InGaSn (space group Fmmm)
functional: r2SCAN meta-GGA
R at λ = 450 nm: 88 %
R at λ = 550 nm: 87 %
R at λ = 633 nm: 87 %
R at λ = 650 nm: 87 %

LaRh₂GeBi (space group P4/nmm)
functional: r2SCAN meta-GGA
R at λ = 450 nm: 44 %
R at λ = 550 nm: 42 %
R at λ = 633 nm: 44 %
R at λ = 650 nm: 45 %